Calculated properties

With DFT-r2SCAN, we obtain for MgAs2O6 (space group P-31m) a modulus of rigidity (G) of 91 GPa and an E-modulus of 228 GPa.
With r2SCAN+rVV10, we obtain for hexagonal Sn3Zr5Si (space group P6_3/mcm, #193) a modulus of rigidity (G) of 82 GPa and an E-modulus of 201 GPa.
Calculations on hexagonal Sc4BiTe3 (space group P6_3/mmc, #194) with DFT-r2SCAN yield a modulus of rigidity (G) of 38 GPa and an E-modulus of 96 GPa.
Calculations on rhombohedral AuIrTh2 (space group R-3m, #166) with DFT-r2SCAN yield a modulus of rigidity (G) of 12 GPa and an E-modulus of 36 GPa.
Calculations on tetragonal In3Rh4Mn (space group P4/mmm, #123) with DFT-r2SCAN yield a modulus of rigidity (G) of 79 GPa and an E-modulus of 206 GPa.
Calculations on tetragonal Cu2CaO4 (space group I4_1/a, #88) with r2SCAN+U+rVV10 yield a modulus of rigidity (G) of 60 GPa and an E-modulus of 156 GPa.
Calculations on La6Ge2AsTe3 (space group C2/m) with r2SCAN+rVV10 yield a modulus of rigidity (G) of 36 GPa and an E-modulus of 90 GPa.
With DFT-r2SCAN, we obtain for FeBe3 (space group Pm-3m) a modulus of rigidity (G) of 114 GPa and an E-modulus of 275 GPa.
Calculations on SrZr4(AsO4)6 (space group R-3) with DFT-r2SCAN yield a modulus of rigidity (G) of 36 GPa and an E-modulus of 87 GPa.
With DFT-r2SCAN, we obtain for orthorhombic Zn2LiF5 (space group Cmcm, #63) a modulus of rigidity (G) of 25 GPa and an E-modulus of 67 GPa.
With DFT-r2SCAN, we obtain for monoclinic Mo4Nb (space group C2/m, #12) a modulus of rigidity (G) of 112 GPa and an E-modulus of 292 GPa.
Calculations on tetragonal AlCuSiSe4 (space group I-4, #82) with r2SCAN+rVV10 yield a modulus of rigidity (G) of 27 GPa and an E-modulus of 69 GPa.
With DFT-r2SCAN, we obtain for rhombohedral PbGeO3 (space group R-3, #148) a modulus of rigidity (G) of 24 GPa and an E-modulus of 60 GPa.
Calculations on tetragonal InSm2Ge2 (space group P4/mbm, #127) with r2SCAN+rVV10 yield a modulus of rigidity (G) of 41 GPa and an E-modulus of 105 GPa.
Calculations on tetragonal Al16Ni3Sc4 (space group P4/mmm, #123) with DFT-r2SCAN yield a modulus of rigidity (G) of 69 GPa and an E-modulus of 169 GPa.
With r2SCAN+U, we obtain for tetragonal RhNiTeO6 (space group P4_2nm, #102) a modulus of rigidity (G) of 96 GPa and an E-modulus of 250 GPa.
Calculations on monoclinic NaCo2(SeO4)2(OH)·H2O (space group Cm, #8) with r2SCAN+rVV10 yield a modulus of rigidity (G) of 34 GPa and an E-modulus of 87 GPa.
Calculations on triclinic Ag4TeS5 (space group P-1, #2) with r2SCAN+rVV10 yield a modulus of rigidity (G) of 13 GPa and an E-modulus of 34 GPa.
With DFT-r2SCAN, we obtain for LaSeI (space group Pmmn) a modulus of rigidity (G) of 8 GPa and an E-modulus of 19 GPa.
With DFT-r2SCAN, we obtain for orthorhombic Ti2Ge3Si (space group Amm2, #38) a modulus of rigidity (G) of 88 GPa and an E-modulus of 211 GPa.
Calculations on Cs4IrO5 (space group I4) with DFT-r2SCAN yield a modulus of rigidity (G) of 12 GPa and an E-modulus of 31 GPa.
Calculations on orthorhombic Co2FeTb2 (space group Cmce, #64) with DFT-r2SCAN yield a modulus of rigidity (G) of 21 GPa and an E-modulus of 59 GPa.
With r2SCAN+U, we obtain for triclinic NaMnC2O6 (space group P-1, #2) a modulus of rigidity (G) of 38 GPa and an E-modulus of 95 GPa.
Calculations on orthorhombic In4YLi3 (space group Fmm2, #42) with DFT-r2SCAN yield a modulus of rigidity (G) of 25 GPa and an E-modulus of 63 GPa.